First-principles data

ωB97M-V//ωB97X-D3(BJ) run on reaction BI₂(g) → BI(g) + I(g) (remark: not checked against measurements) finished: bond dissociation energy at 0 K = 1.98 eV
B2GP-PLYP-D3(BJ)//ωB97X-D3(BJ) run on gas-phase dissociation GeMe3(iPr) → GeMe2(iPr) + CH3 (remark: not checked against measurements) finished: bond dissociation energy at 0 K = 3.39 eV
ωB97M-V//ωB97X-D3(BJ) run on gas-phase dissociation Co(allyl)(CO)2 → Co(CO)2 + allyl (remark: not checked against measurements) finished: bond dissociation energy at 0 K = 2.38 eV
ωB97M-V//ωB97X-D3(BJ) run on reaction WClBr₂(g) → WClBr(g) + Br(g) (remark: not checked against measurements; a ground state's spin is unsure) finished: bond dissociation energy at 0 K = 3.73 eV
r2SCAN-D4//ωB97X-D3(BJ) run on reaction SOCl₂(g) → SOCl(g) + Cl(g) (remark: not checked against measurements) finished: bond dissociation energy at 0 K = 2.25 eV
r2SCAN-D4//ωB97X-D3(BJ) run on gas-phase dissociation TiCp2Cl2 → TiCpCl2 + Cp (remark: not checked against measurements) finished: bond dissociation energy at 0 K = 2.34 eV
PBE0-D3(BJ)//ωB97X-D3(BJ) run on gas-phase dissociation 4-CF3C6H4NH2 → C6H6N (SMILES Nc1cc[c]cc1) + CF3, parent molecule: 4-(trifluoromethyl)aniline (remark: not checked against measurements) finished: bond dissociation energy at 0 K = 4.69 eV
CCSD(T)//ωB97X-D3(BJ) run on reaction PHF₂(g) → PHF(g) + F(g) (remark: not checked against measurements) finished: bond dissociation energy at 0 K = 5.19 eV
CCSD(T)//ωB97X-D3(BJ) run on gas-phase dissociation GaMe2(NHMe) → GaMe(NHMe) + CH3 (remark: not checked against measurements) finished: bond dissociation energy at 0 K = 3.31 eV
B2GP-PLYP-D3(BJ)//ωB97X-D3(BJ) run on gas-phase dissociation guan → (CH3)2CHNC(N(CH3)2)NC(CH3)2 + H, parent molecule: the neutral radical of the N,N'-diisopropyl-2-dimethylamidoguanidinato ligand (remark: not checked against measurements) finished: bond dissociation energy at 0 K = 0.93 eV
B2GP-PLYP-D3(BJ)//ωB97X-D3(BJ) run on the gas-phase dissociation CHFClBr → CHFCl + Br (remark: not checked against measurements) finished: bond dissociation energy at 0 K = 2.65 eV
ωB97M-V//ωB97X-D3(BJ) run on gas-phase dissociation BH3(OMe2) → BH3 + Me2O (remark: not checked against measurements) finished: bond dissociation energy at 0 K = 0.78 eV
B2GP-PLYP-D3(BJ)//ωB97X-D3(BJ) run on cleavage of the (CF₃)₂CFCO–C₂F₅ bond in gas-phase C₆F₁₂O, parent molecule: perfluoro(2-methyl-3-pentanone) (remark: not checked against measurements) finished: bond dissociation energy at 0 K = 3.17 eV
ωB97M-V//ωB97X-D3(BJ) run on reaction CoClBr₂(g) → CoBr₂(g) + Cl(g) (remark: not checked against measurements) finished: bond dissociation energy at 0 K = 1.65 eV
CCSD(T)//ωB97X-D3(BJ) run on reaction SiClBr₃(g) → SiBr₃(g) + Cl(g) (remark: not checked against measurements) finished: bond dissociation energy at 0 K = 4.50 eV
ωB97M-V//ωB97X-D3(BJ) run on cleavage of the MgCl–NH₂ bond in gas-phase MgCl(NH₂) (remark: not checked against measurements) finished: bond dissociation energy at 0 K = 3.61 eV
PBE0-D3(BJ)//ωB97X-D3(BJ) run on the gas-phase dissociation CF2I2 → CF2I + I (remark: not checked against measurements) finished: bond dissociation energy at 0 K = 1.94 eV
PBE0-D3(BJ)//ωB97X-D3(BJ) run on reaction SiFClI(g) → SiClI(g) + F(g) (remark: not checked against measurements) finished: bond dissociation energy at 0 K = 4.67 eV
PBE0-D3(BJ)//ωB97X-D3(BJ) run on gas-phase dissociation SiMe2(OtBu) → SiMe(OtBu) + CH3 (remark: not checked against measurements) finished: bond dissociation energy at 0 K = 2.35 eV
CCSD(T)//ωB97X-D3(BJ) run on gas-phase dissociation InCl(OiPr) → In(OiPr) + Cl (remark: not checked against measurements) finished: bond dissociation energy at 0 K = 1.95 eV
PBE0-D3(BJ)//ωB97X-D3(BJ) run on reaction C₂H₅F(g) → CH₃CHF(g) + H(g), parent molecule: fluoroethane (remark: not checked against measurements) finished: bond dissociation energy at 0 K = 4.01 eV
B2GP-PLYP-D3(BJ)//ωB97X-D3(BJ) run on reaction ZnI₂(g) → ZnI(g) + I(g) (remark: not checked against measurements) finished: bond dissociation energy at 0 K = 3.16 eV
CCSD(T)//ωB97X-D3(BJ) run on gas-phase dissociation P(NMe2)2 → P(NMe2) + NMe2 (remark: not checked against measurements; spin-contaminated) finished: bond dissociation energy at 0 K = 2.76 eV
ωB97M-V//ωB97X-D3(BJ) run on gas-phase dissociation SiCpF3 → SiF3 + Cp (remark: not checked against measurements) finished: bond dissociation energy at 0 K = 3.54 eV
B2GP-PLYP-D3(BJ)//ωB97X-D3(BJ) run on gas-phase dissociation AlMe(tBu) → AlMe + tBu (remark: not checked against measurements) finished: bond dissociation energy at 0 K = 1.33 eV
B2GP-PLYP-D3(BJ)//ωB97X-D3(BJ) run on AuF → Au + F (gas phase) (remark: not checked against measurements) finished: bond dissociation energy at 0 K = 2.91 eV
r2SCAN-D4//ωB97X-D3(BJ) run on gas-phase dissociation IrCp(CO)(SMe2) → Ir(CO)(SMe2) + Cp (remark: not checked against measurements) finished: bond dissociation energy at 0 K = 3.51 eV
B2GP-PLYP-D3(BJ)//ωB97X-D3(BJ) run on gas-phase dissociation SnH3(vinyl) → SnH2(vinyl) + H (remark: not checked against measurements) finished: bond dissociation energy at 0 K = 3.11 eV
PBE0-D3(BJ)//ωB97X-D3(BJ) run on gas-phase dissociation GeCl2(NMe2) → GeCl(NMe2) + Cl (remark: not checked against measurements) finished: bond dissociation energy at 0 K = 2.10 eV
ωB97M-V//ωB97X-D3(BJ) run on reaction GeClI₂(g) → GeClI(g) + I(g) (remark: not checked against measurements) finished: bond dissociation energy at 0 K = 0.82 eV
B2GP-PLYP-D3(BJ)//ωB97X-D3(BJ) run on gas-phase dissociation GaMe(OH2) → Ga(OH2) + CH3 (remark: not checked against measurements) finished: bond dissociation energy at 0 K = 2.64 eV
B2GP-PLYP-D3(BJ)//ωB97X-D3(BJ) run on gas-phase dissociation HfCl2(NMe2) → HfCl(NMe2) + Cl (remark: not checked against measurements; the spin-orbit correction may lower a closed shell slightly too much) finished: bond dissociation energy at 0 K = 5.21 eV